With hybrid DFT (HSE06), we obtain for a (010) thin film of Co₃IrRu (thickness: approx. 7 Å, indexing: ordered cell, substitution: Rh for outermost Co) (remark: doubtful) a workfunction of 4.97 eV.

With WC, we obtain for cubic MnZrSr₂O₆ [Fm3̄m, #225] (remark: not the ground state) a maximum spin magnetic moment on a single atom of 2.509 Bohr magnetons.

Calculations on orthorhombic Co₂MgP₂ [Fmmm, #69] with hybrid DFT (HSE06) yield a V/N of 12.3 A^3/atom.

With r²SCAN+SOC, we obtain for hexagonal Zr₆GeBi₂ [P6̄2m, #189] a near-Fermi-level density of states (DOS, window half-width ≈ 0.2 eV) of 0.440 states/eV per atom.

With vdW-DF-cx, we obtain for the (110) face of monoclinic TiZrC [C2/m, #12] (film 12.2 angstroms in thickness) (remark: doubtful: it includes the strain energy of another functional's geometry) a specific surface energy of 2.97 J/m^2.

With HISS, we obtain for NaNiO2 [P21/c] a magnetic moment per atom of 0.25 μ_B/atom.

With optB86b-vdW, we obtain for an isolated sheet of rhombohedral Sn₂VS₆ [R3̄, #148] (1-layer-thick film) (remark: doubtful: it includes the strain energy of another functional's geometry) an E_form of -0.55 eV atom⁻¹.

With PET-OMAD-S (machine-learned potential), we obtain for Sr3Bi2 [P-3m1] a V/N of 39.2 A^3/atom.

With BLYP, we obtain for the neutral O vacancy (4-fold site) in monoclinic AuPd₂AgO₄ [P2/m, #10] (24-atom supercell, referenced to the pure elements) (remark: doubtful: it includes the strain energy of another functional's geometry) a defect formation enthalpy ΔHf of 1.07 eV.

Calculations on the (112̄0) face of rhombohedral Zn₂Be₂MgS₅ [R3m, #160] (film 3.7 angstroms in thickness) with N12-SX (remark: doubtful: it includes the strain energy of another functional's geometry) yield a specific surface energy of 0.29 J/m^2.

Calculations on the (11-20) surface of SrIr2CuGa4 [R-3m] (6.3 Å film) with DFT (r2SCAN) yield a near-Fermi-level density of states (DOS, window half-width ≈ 0.2 eV) of 0.521 states/eV per atom.

Calculations on SrRh2As2 [I4/mmm] with SevenNet-0 (machine-learned potential) yield a V/N of 20.8 A^3/atom.

Calculations on the (100) surface of PdCu8 [I4/mmm] (7.6 Å film) with DFT (r2SCAN) yield a specific surface energy of 1.81 J/m^2.

With MACE-MPA-0 (machine-learned potential), we obtain for tetragonal Co₄RuZr₅ [P4/mmm, #123] a Voigt–Reuss–Hill shear modulus of 40.16 GPa, a Hill Young's modulus EH of 109.7 GPa, a C11 of 216.9 GPa, a C12 of 102.9 GPa, a C13 of 98.50 GPa and a C33 of 192.8 GPa.

With hybrid DFT (HSE06), we obtain for the (110) face of tetragonal Ir₄Mg [I4/m, #87] (film 8.6 angstroms in thickness) (remark: doubtful: it includes the strain energy of another functional's geometry) a specific surface energy of 3.28 J/m^2.

Calculations on the neutral Se vacancy (3-fold site) in triclinic Ag₂Ba₂Se₃ [P1̄, #2] (28-atom supercell, referenced to the pure elements) with optB88-vdW (remark: doubtful: it includes the strain energy of another functional's geometry) yield a defect formation enthalpy ΔHf of 3.11 eV.

Calculations on a (110) thin film of Ga₂NP (thickness: approx. 9 Å, indexing: ordered cell, substitution: As for outermost P) with sX-LDA yield a calculated direct band gap of 2.036 eV.

With rVV10, we obtain for La-site Ba in cubic InCu₄La [F4̄3m, #216] (on 1 of 4 sublattice sites) (remark: doubtful: it includes the strain energy of another functional's geometry) a substitution energy of 1.34 eV.

With hybrid DFT (HSE06), we obtain for Fe substituting for Cu in Cu2ZnSiSe4 [Pmn21] (1 in 8) (remark: doubtful) a calculated largest spacing between adjacent energy levels near the Fermi level of 0.922 eV. In the lab, undoped Cu2ZnSiSe4 (wurtz-stannite, Pmn21) shows a band gap of 2.2 eV (indirect, E parallel to c, extrapolated to 0 K).

Calculations on the (110) face of tetragonal Ag₅Au₄ [I4/mmm, #139] (film 12.2 angstroms in thickness) with mBEEF yield a near-Fermi-level density of states (DOS, window half-width ≈ 0.2 eV) of 0.283 states/eV per atom.

With DFT (PBEsol), we obtain for the (001) surface of AgSn2Bi [Cmcm] (4.3 Å film) a specific surface energy of 0.55 J/m^2.

Calculations on the neutral Mo vacancy (next to 2 Mo, 4 Ta and 2 W) in orthorhombic Mo₂W₃Ta₃ [Amm2, #38] (32-atom supercell, referenced to the pure elements) with DFT (r2SCAN) yield a defect formation enthalpy ΔHf of 4.18 eV.

With BLYP, we obtain for monoclinic Pd₃Au₄Fe₂ [C2/m, #12] a near-Fermi-level density of states (DOS, window half-width ≈ 0.4 eV) of 0.807 states/eV per atom, a spin polarization near the Fermi level of -65.15 % and a maximum spin magnetic moment on a single atom of 3.145 Bohr magnetons.

Calculations on tetragonal ZnCu₄La₅ [P4/mmm, #123] with MACE-MPA-0 (machine-learned potential) yield a V/N of 24.9 A^3/atom.